rev-vdW-DF2 gives the band of the Si-O stretch of OH bonded to Si (mixed with the bend of OH bonded to Si; motion of the slab's own bonds; 5 modes per cell) at the reacting site before the step O-SiMe3* + Sn(NMe2)4 → O-Sn(NMe2)3* + SiMe3(NMe2) (earlier: SiMe3(NMe2) binds at O-H and loses NMe2 as HNMe2) on α-cristobalite SiO2(101) surface with 4.9 single silanol groups per nm² (cell area 1.6 nm²) (remark: such values missed their lab check in r2SCAN+rVV10) an intensity-weighted average harmonic wavenumber of 899 cm-1.